DFT results

crystal & space group & functional & remark & result \\
\hline
Ga$_{4}$P$_{2}$AsSb & P3m1, No. 156 & GFN1-xTB (tight binding) & - & bulk elastic modulus 62 GPa \\
Cu$_{2}$CdSiO$_{4}$ & C2/m, No. 12 & DFT (LDA) & - & formation enthalpy -1.6 eV atom⁻¹ \\
Cs$_{3}$Rb$_{3}$Cl$_{2}$Br$_{4}$ & C2, No. 5 & r2SCAN+D3(BJ) & doubtful & direction-averaged hole mass m$_{h}$ (harmonic mean) 1.925 m_e \\
LiBaBi & P6$_{3}$/mmc, No. 194 & DFT-PBEsol & without LO-TO splitting & maximum zone-center phonon frequency (no LO-TO splitting) 319 cm⁻¹ \\
CsSnH$_{2}$Br & Cm, No. 8 & DFT-HSE06 & - & calculated energy gap 2.5 eV \\
MgAgBi & P4/nmm, No. 129 & DFT-HSE06 & without LO-TO splitting & maximum zone-center phonon frequency (no LO-TO splitting) 176 cm⁻¹ \\
Ga$_{3}$Al$_{4}$P$_{7}$ & I$\bar{4}$m2, No. 119 & PET-MAD-S 1.6+D3(BJ) (machine-learned potential) & - & orientation-averaged phonon thermal conductivity at 300 K 39.74 W m-1 K-1; phonon thermal conductivity perpendicular to the c-axis at 300 K 48.50 W m-1 K-1; average κ$_{L}$ at 300 K (isotopically pure) 40.67 W m-1 K-1 \\
TiNb2CN2 & I4/mmm & PBEsol+DMFT & - & largest paramagnetic-state d-shell local moment at long times 0.071 μ_B; maximum short-time (τ = 0) d-shell moment 1.609 μ_B; quasiparticle mass enhancement 1.109 \\